When TlKS3 (space group #36) is calculated with DFT (PBEsol), the a-axis lattice constant is 7.053 Å, the lattice constant b is 10.10 Å, the length of lattice vector c is 7.139 Å, the D_calc is 4.438 g/cm³ and the mean distance to the closest neighbouring atom is 2.495 Å.
We ran HSE06 hybrid DFT on Bi3Rb3Te2SSe3 (space group #8) and found that its formation energy is -0.76 eV/atom.